Computed values

Crystal & Space group & Case & Theory & Remark & Result & measured \\
\hline
B2 CoSi & - & uniaxial strain ∥ [001]: +0.8% & rSCAN & - & magnetic moment 0.46 μ_B/atom & - \\
orthorhombic SnPb2S3 & Pmmn, #59 & (001) in-plane biaxial strain of +1% & HSE06 hybrid DFT & - & out-of-plane strain normal to (001) -0.024 % & - \\
rhombohedral KNCO & R3m, #160 & - & r2SCAN meta-GGA & - & cell volume per atom 19.8 A^3/atom & - \\
hexagonal Mn3Ge & P63/mmc, #194 & P = 8 GPa & r2SCAN meta-GGA & doubtful: the run may have ended in a false, metastable or unconverged electronic or spin state & magnetic moment 1.36 μ_B/atom & Mn3Ge (D0_22, I4/mmm) at ambient pressure: saturation moment per atom 0.23 μB (298 K, composition Mn3.4Ge) \\